{"formula": "CdAlSbSe", "sg": "R3m", "xc": "TASK", "directional harmonic mean hole mass ⟨1/mh*⟩⁻¹ [m0]": 0.257}
{"formula": "Mg5S2Se2Te", "sg": "R3m", "xc": "DFT (PBEsol)", "directional harmonic mean hole mass ⟨1/mh*⟩⁻¹ [m0]": 0.469, "Hill-averaged shear modulus GH [GPa]": 14.78, "VRH-averaged elastic modulus E [GPa]": 40.19, "elastic constant C11 [GPa]": 70.02, "elastic constant C12 [GPa]": 40.05}
{"formula": "Pb3Zn2Te5", "sg": "I-4m2", "xc": "r2SCAN+rVV10", "directional harmonic mean hole mass ⟨1/mh*⟩⁻¹ [m0]": 0.398}
{"formula": "Mg2CdZn2Se5", "sg": "R3m", "xc": "r2SCAN meta-GGA", "directional harmonic mean hole mass ⟨1/mh*⟩⁻¹ [m0]": 0.463}
{"formula": "BiInSb2S6", "sg": "Cm", "xc": "v2-sregTM", "directional harmonic mean hole mass ⟨1/mh*⟩⁻¹ [m0]": 0.754}
{"formula": "NaLaSe2", "sg": "P-3m1", "xc": "DFT (PBEsol)", "directional harmonic mean hole mass ⟨1/mh*⟩⁻¹ [m0]": 0.589, "Hill-averaged shear modulus GH [GPa]": 16.95, "VRH-averaged elastic modulus E [GPa]": 43.48, "elastic constant C11 [GPa]": 71.66, "elastic constant C12 [GPa]": 27.39}
{"formula": "Tl2SCl6", "sg": "Fm-3m", "xc": "r2SCAN meta-GGA", "directional harmonic mean hole mass ⟨1/mh*⟩⁻¹ [m0]": 1.530}
{"formula": "SrCaBi2F10", "sg": "C2", "xc": "DFT (PBEsol)", "directional harmonic mean hole mass ⟨1/mh*⟩⁻¹ [m0]": 2.185, "highest zone-center phonon frequency of the computed cell [cm^-1]": 423.3}
{"formula": "Ge2AlTaO6", "sg": "Pmm2", "xc": "MS-PBEl", "remark": "doubtful", "directional harmonic mean hole mass ⟨1/mh*⟩⁻¹ [m0]": 0.687}
{"formula": "ScInS2", "sg": "R-3m", "xc": "optB88-vdW", "directional harmonic mean hole mass ⟨1/mh*⟩⁻¹ [m0]": 0.296, "Hill-averaged shear modulus GH [GPa]": 29.54, "VRH-averaged elastic modulus E [GPa]": 74.71, "elastic constant C11 [GPa]": 99.02, "elastic constant C12 [GPa]": 26.54}
{"formula": "K2TlPO4", "sg": "Imm2", "xc": "AM05", "remark": "doubtful", "directional harmonic mean hole mass ⟨1/mh*⟩⁻¹ [m0]": 1.376}
{"formula": "MgAg2GeSe4", "sg": "I-4", "xc": "DFT-LDA", "directional harmonic mean hole mass ⟨1/mh*⟩⁻¹ [m0]": 0.165}
{"formula": "ordered GaTe0.5S0.5", "sg": "P6_3mc", "xc": "r2SCAN+D3(BJ)", "directional harmonic mean hole mass ⟨1/mh*⟩⁻¹ [m0]": 0.309}
{"formula": "Li3TaS3Te", "sg": "R3m", "xc": "LAK", "directional harmonic mean hole mass ⟨1/mh*⟩⁻¹ [m0]": 1.886}
{"formula": "Cs3AuCl2", "sg": "I4/mmm", "xc": "mBEEF", "directional harmonic mean hole mass ⟨1/mh*⟩⁻¹ [m0]": 0.964}
{"formula": "Ag2TeI4", "sg": "I4/m", "xc": "DFT-LDA", "remark": "doubtful", "directional harmonic mean hole mass ⟨1/mh*⟩⁻¹ [m0]": 1.466}
{"formula": "LiSr2AgO4", "sg": "P4/mmm", "xc": "mBJ", "remark": "doubtful", "directional harmonic mean hole mass ⟨1/mh*⟩⁻¹ [m0]": 2.104}
{"formula": "Rb2LiAgThO4", "sg": "Cm", "xc": "r2SCAN meta-GGA", "remark": "doubtful", "directional harmonic mean hole mass ⟨1/mh*⟩⁻¹ [m0]": 3.157}
{"formula": "BaS2O6", "sg": "R3", "xc": "SCAN+rVV10", "directional harmonic mean hole mass ⟨1/mh*⟩⁻¹ [m0]": 1.781}
{"formula": "SrZrP2O8", "sg": "P-3", "xc": "vdW-DF3-opt1", "remark": "doubtful: this method may have relaxed the cell to another structure than the given one", "directional harmonic mean hole mass ⟨1/mh*⟩⁻¹ [m0]": 2.288}
{"formula": "TiIrP", "sg": "F-43m", "xc": "DFT-LDA", "directional harmonic mean hole mass ⟨1/mh*⟩⁻¹ [m0]": 0.500}
{"formula": "KRbNa2S2", "sg": "P4mm", "xc": "SOGGA11", "remark": "doubtful", "directional harmonic mean hole mass ⟨1/mh*⟩⁻¹ [m0]": 2.270}
{"formula": "LiAlS2", "sg": "P63/mmc", "xc": "DFT (PBEsol)", "directional harmonic mean hole mass ⟨1/mh*⟩⁻¹ [m0]": 0.787}
{"formula": "Cs3ClBr2", "sg": "P-3m1", "xc": "PBEsol+SOC", "remark": "doubtful", "directional harmonic mean hole mass ⟨1/mh*⟩⁻¹ [m0]": 1.815}
{"formula": "Ba2Y2O5", "sg": "C2/m", "xc": "AM05", "directional harmonic mean hole mass ⟨1/mh*⟩⁻¹ [m0]": 1.342}
{"formula": "SnGeHfO6", "sg": "P312", "xc": "r2SCAN meta-GGA", "directional harmonic mean hole mass ⟨1/mh*⟩⁻¹ [m0]": 1.187}
{"formula": "LiKSO4", "sg": "I-4", "xc": "r2SCAN+D3(BJ)", "remark": "doubtful", "directional harmonic mean hole mass ⟨1/mh*⟩⁻¹ [m0]": 7.038}
{"formula": "Zn2Cd3SSe4", "sg": "Imm2", "xc": "GLLB-SC", "directional harmonic mean hole mass ⟨1/mh*⟩⁻¹ [m0]": 0.331}
{"formula": "AuAgF6", "sg": "P312", "xc": "r2SCAN+SOC", "remark": "doubtful", "directional harmonic mean hole mass ⟨1/mh*⟩⁻¹ [m0]": 1.555}
{"formula": "CsBeBr2Cl", "sg": "Cmc2_1", "xc": "MS2", "remark": "doubtful", "directional harmonic mean hole mass ⟨1/mh*⟩⁻¹ [m0]": 1.889}
{"formula": "Li6AsO5I", "sg": "F-43m", "xc": "vdW-DF2", "remark": "doubtful", "directional harmonic mean hole mass ⟨1/mh*⟩⁻¹ [m0]": 3.041}
{"formula": "SnZrSi2O7", "sg": "C2", "xc": "r2SCAN meta-GGA", "remark": "doubtful", "directional harmonic mean hole mass ⟨1/mh*⟩⁻¹ [m0]": 1.957}